Simulation summary

Formula; Case; Functional; Remark; Result
elementary step CHC(CF3)O* + * → CC(CF3)O* + H* on Ru(0001); -; RPBE//rev-vdW-DF2; not checked against measurements; reaction energy with each species adsorbed separately -0.13 eV
the reaction CH3Cl* → CH3* + Cl* on Mo(110); -; r2SCAN+rVV10//rev-vdW-DF2; not checked against measurements; reaction energy with each species adsorbed separately -2.74 eV
amorphous SiO2 (densified); reaction Si-O + H2O → Si-OH + H-O of one molecule with one Si-O bond, for one 1.65 Å Si–O bond chosen for its low-energy transition state, attacked Si coordinated by 4 O, leaving O by 2 Si, Si–O–Si angle 123°; rev-vdW-DF2 on r2SCAN+rVV10 geometries; "the same calculation in r2SCAN+rVV10 missed its lab check on reaction energies; the glass is a bond-switching model"; reaction energy relative to the gas-phase molecule and the pristine glass (negative = exothermic) -0.58 eV